DFT results

Crystal & Space group & Case & Functional & Remark & Result \\
\hline
GaBaLiP2 & C2/m & (001)-oriented surface, 8.3 Å slab & r2SCAN & - & theoretical direct gap Eg,dir 1.200 eV \\
CrTlO2Cl2 & Pmm2 & nanosheet, 1L nanosheet & rVV10 & - & cleaving energy 0.29 J m-2 \\
Ag2Cs3I & C2/c & - & r2SCAN & - & formation energy per atom -0.52 eV/atom \\
ScPt3Al2 & P63/mmc & neutral Sc vacancy, 48-atom cell, from the pure elements & r2SCAN & doubtful & defect formation energy 4.49 eV \\
BiSnFe2O6 & R3 & - & HSE06 & not the ground state & N(E) within ~0.4 eV of EF 0.002 states/eV per atom; largest atomic spin magnetic moment 4.122 μB \\
Ga2Cu3Sc & P63/mmc & - & LDA & doubtful: it includes the strain energy of another functional's geometry & formation energy per atom -0.35 eV/atom \\
Al2ScLaO6 & Imm2 & (100)-oriented surface, 7.9 Å slab & SevenNet-l3i5 (machine-learned potential) & doubtful: the cell's symmetry or starting geometry may have kept it from a lower structure & surface energy per unit area 1.46 J m-2 \\
TiNbPdZn & P4mm & (110) surface, 7.9 Å film & HISS+SOC & doubtful: it includes the strain energy of another functional's geometry & surface energy per unit area 1.85 J m-2 \\
ordered W0.5Mo0.5Te2 & Pmn21 & nanosheet, 2 layers thick & rev-vdW-DF2 & - & N(E) within ~0.2 eV of EF 0.205 states/eV per atom \\
LaAg2CdIn & P4/mmm & - & r2SCAN & - & formation energy per atom -0.28 eV/atom \\
Ca2Pd6Sb & C2/m & - & r2SCAN-L & doubtful: it includes the strain energy of another functional's geometry & formation energy per atom -0.60 eV/atom \\
Al3W6NbTa2 & Immm & - & r2SCAN & - & N(E) within ~0.4 eV of EF 0.879 states/eV per atom; G_Hill 47.26 GPa; Young's modulus (Voigt–Reuss–Hill average) 132.5 GPa; ω_max(Γ) of the simulation cell 318.2 1/cm; Poisson's ratio (Hill) 0.402; longitudinal wave speed cL in a polycrystal 4.521 km/s \\
Mo3TaSe7Te & P1 & point defect As_{Se} (site 1 of 7), 1 out of 14 & HSE06+D3(BJ) & doubtful: it includes the strain energy of another functional's geometry & substitutional energy 1.64 eV \\
CuO2Br & - & slab model of the (11-20) surface, film thickness ~9 Å, plane indexed on the ordered lattice, Ni replacing the outermost Cu atoms & r2SCAN & - & N(E) within ~0.2 eV of EF 0.498 states/eV per atom; spin polarization near the Fermi level -6.01 %; largest atomic spin magnetic moment 1.251 μB \\
In2Te5 & P1 & Mn substituting for In (site 2 of 2), 1 in 8 & r2SCAN+D3(BJ) & - & total spin magnetic moment of the cell 4 μB; largest atomic spin magnetic moment 4.202 μB \\
AuSr8P5 & I-4 & point defect V_{Sr}^{0} (site 2 of 2), periodic cell with 28 atoms & r2SCAN & - & theoretical maximum gap around the Fermi energy 1.050 eV; theoretical occupied-unoccupied gap 0.000 eV \\
CuMn4S8 & F-43m & (001)-oriented surface, 13.8 Å slab & WC & not the ground state; doubtful: it includes the strain energy of another functional's geometry & surface energy per unit area 0.51 J m-2 \\
InZnMoF6 & P312 & - & PBEsol+DMFT & - & largest paramagnetic-state d-shell local moment at long times 2.873 μB; instantaneous d-shell moment (maximum over sites) 2.968 μB \\
K2CdSbH & P21/m & (010) surface, 7.2 Å film & PBEsol & - & surface energy per unit area 0.35 J m-2 \\
Sn5In4 & I4/mmm & point defect V_{Sn}^{0} (next to 6 In and 6 Sn), In-rich limit, 27-atom supercell & r2SCAN & - & defect formation energy 0.23 eV \\
Ga7Cu2Y3 & C2/m & point defect V_{Cu}^{0}, 36-atom supercell, elemental reference states & r2SCAN & - & defect formation energy 0.47 eV \\
pentaniobium trisilicide & P63/mcm & point defect Sb_{Nb} (8-fold site), 1 out of 20 & PBEsol & - & substitutional energy 3.31 eV \\
La2IrPt3Si4 & P-4m2 & neutral La-on-Pt antisite (4-fold site), 40-atom cell, from the pure elements & r2SCAN+SOC & doubtful: it includes the strain energy of another functional's geometry & defect formation energy 3.51 eV \\
Y5Ga2Sn & Fmmm & neutral Y vacancy (14-fold site), 32-atom cell & r2SCAN & - & N(E) within ~0.4 eV of EF 0.797 states/eV per atom \\